Calculated properties

At the r2SCAN+rVV10 level, a capacitor stack at 0 V (film: wurtzite Al0.67Sc0.33N (0001), both electrodes: N-terminated WN (0001)) (8 cation planes thick, ordered alloy with zigzag chains of the rarer cation, NiAs-type WN strained to fit the film, abrupt single-domain model, planes counted from the interface that the polarization points away from) (remark: not checked against measurements; an electrode reconstructed) shows an electronic density of states D(EF) in cation layer 7 of 0.0030 per eV per cation and an electronic density of states D(EF) in cation layer 8 of 0.0029 per eV per cation. At the r²SCAN level, an In atom (bonded to 7 O; 3.89 Å from the defect) at interstitial H (charge -1; as H on metal; nearest metals Ga at 1.7 Å, In at 2.0 Å, In at 2.7 Å, Ga at 3.0 Å and In at 3.6 Å) in amorphous In-Ga oxide (In:Ga = 1:1) (remark: not checked against measurements; a learned potential made the glass; usually not the lowest form at this charge; without the cell's charged background, about 0.2 eV higher per unit of positive charge; with the core hole its sign may differ) shows an initial-state contribution to the In 1s binding energy shift from the average over In atoms in the defect-free film of -0.38 eV and an initial-state chemical shift of the In 1s XPS binding energy from the same atom's defect-free value of -0.18 eV. According to r²SCAN, an In atom (bonded to 5 O; 3.57 Å from the defect) at an O vacancy holding one H (charge -1; as H on metal; the missing O was bonded to 1 In, 1 Ga and 1 Zn; nearest metals Zn at 1.6 Å, Ga at 2.1 Å, In at 2.7 Å, In at 3.6 Å and In at 3.7 Å) in low-density amorphous InGaZnO4 (5.24 g/cm³) (remark: not checked against measurements; a learned potential made the glass; metals trap two of the electrons, and in HSE06 such forms are almost never as stable as charge +1; includes a lasting rearrangement of the glass; without the cell's charged background, about 0.2 eV higher per unit of positive charge; with the core hole its sign may differ) has an initial-state contribution to the In 1s binding energy shift from the average over In atoms in the defect-free film of 0.06 eV and an initial-state chemical shift of the In 1s XPS binding energy from the same atom's defect-free value of -0.14 eV. At the LC-ωPBE-D3(BJ)/SMD//B3LYP-D4 with no outer waters level, the aqueous conversion of [Bi(C2H3N3)(OH)(H2O)4]²⁺ (pentagonal pyramidal, singlet, ligand bound by 1 ring N, protonated at ring N) to [Bi(C2H3N3)(OH)(H2O)5]²⁺ (pentagonal bipyramidal, singlet, ligand bound by 1 ring N, protonated at ring N) (balanced by liquid water; ligand, in any protonation state: 1,2,4-triazole) (remark: not checked against measurements) shows a ΔG⦵ at 25 °C of 22.5 kJ/mol.